Computed values

[DFT-r2SCAN] InGaZnO4 in the amorphous state, O atom (bonded to 1 In and 2 Ga; 2.71 Å from the defect) at interstitial H (charge -1; as H on metal; nearest metals In at 2.1 Å, In at 2.1 Å, Zn at 2.7 Å, Ga at 2.7 Å and In at 2.7 Å) (remark: such values missed their lab check; a learned potential made the glass; usually not the lowest form at this charge): ¹⁷O quadrupolar coupling constant C_Q = 4.93 MHz, asymmetry parameter η of the electric field gradient tensor = 0.39